First-principles data

Calculations on TiPtSSe3 (space group P3m1, #156) with BEEF-vdW (remark: doubtful: it relaxed to a cell whose proportions differ from the given one's by over 8%) yield a formation energy from the elements of -0.72 eV per atom.

Calculations on Mg3SnSe4 (space group I-42m) with PBEsol yield a formation energy from the elements of -0.91 eV per atom.

With r2SCAN+SOC, we obtain for TaMoSSe3 (space group P3m1, #156) (remark: doubtful: it includes the strain energy of another functional's geometry) a formation energy from the elements of -0.90 eV per atom.

With r2SCAN+SOC, we obtain for HfZrSn2S8 (space group I-4m2) a formation energy from the elements of -0.98 eV per atom.

Calculations on Sc2AgGa (space group Fm-3m, #225) with PET-MAD-S 1.6 (machine-learned potential) yield a formation energy from the elements of -0.51 eV per atom.

Calculations on SnAs2S2Te2 (space group R3m, #160) with HSE06 (remark: doubtful: it includes the strain energy of another functional's geometry) yield a formation energy from the elements of -0.01 eV per atom.

With PET-MAD-S 1.6 (machine-learned potential), we obtain for ZrWN (space group Imma) a formation energy from the elements of -0.70 eV per atom.

With r2SCAN, we obtain for CaPbCdO2ICl (space group Cm, #8) a formation energy from the elements of -1.79 eV per atom.

Calculations on InNbCu4 (space group F-43m, #216) with MS0 yield a formation energy from the elements of 0.06 eV per atom.

Calculations on Mg4LaY (space group F-43m, #216) with r2SCAN+SOC yield a formation energy from the elements of -0.13 eV per atom.

Calculations on SnZnSeTe (space group Pm) with SevenNet-l3i5 (machine-learned potential) yield a formation energy from the elements of -0.35 eV per atom.

Calculations on Zr2Ta2CoIrSi4 (space group C222, #21) with r2SCAN (remark: doubtful) yield a formation energy from the elements of -0.50 eV per atom.

With MS0, we obtain for ScTaB4 (space group Immm, #71) (remark: doubtful: it includes the strain energy of another functional's geometry) a formation energy from the elements of -0.84 eV per atom.

Calculations on TiAgZnAl (space group Pmmm) with MS-B86bl (remark: doubtful: it includes the strain energy of another functional's geometry) yield a formation energy from the elements of -0.22 eV per atom.

Calculations on IrCu2Al (space group F-43m) with HSE06 yield a formation energy from the elements of -0.36 eV per atom.

With SOGGA, we obtain for TaWMo2C4 (space group P3m1, #156) a formation energy from the elements of -0.24 eV per atom.